Calculated properties

Within r²SCAN, vacant O site near the boundary between non-crystalline SiO2 and non-crystalline InGaZnO4 (2.2 Å into the amorphous InGaZnO4 from interface 2, at a site bonded to 1 Ga + 2 Zn) (remark: one site in one model; the defect moves or rebonds away from this site; not converged with the cell's size; an unsure charge correction; a lower structure may be missing; the same calculation in HSE06 missed its lab check) is found to have a disproportionation energy U_eff for 2 D^q → D^(q+1) + D^(q−1), q = +1 of -0.99 eV. Within HSE06 (relaxed in HSE06), a self-trapped hole center in the peroxide configuration (q = +2) in amorphous In-Ga-Zn oxide (2:3:1 cation ratio) (on atoms within a few Å of an O site at the top of the valence band, originally bonded to Zn at 1.92 Å, Zn at 1.94 Å, In at 2.02 Å) (remark: a learned potential made the glass; not checked against measurements, and a related check on crystals missed; one site in one model) is found to have an effective U of the defect of -0.34 eV. an S vacancy near the interface of an amorphous HfO2 layer on a WS2 monolayer (1.5 Å into the monolayer WS2 from interface 2, at a site bonded to 3 W) was studied in HSE06+D3(BJ) (remark: one site in one model; this method missed its lab check), where its disproportionation energy U_eff for 2 D^q → D^(q+1) + D^(q−1), q = -1 equals 0.64 eV. Within HSE, interstitial oxygen in amorphous gallium zinc oxide (Ga:Zn = 1:1) (at a site where it rests at charge 0 as a peroxide ion, with O bonded to Ga at 1.94 Å, Zn at 2.05 Å, Zn at 2.06 Å, and O bonded to Zn at 1.95 Å, Zn at 2.33 Å, Zn at 2.41 Å) (remark: a learned potential made the glass; not checked against measurements, and a related check on crystals missed; a single hole may be bound too weakly; one site in one model) is found to have an effective U of the defect of -0.49 eV.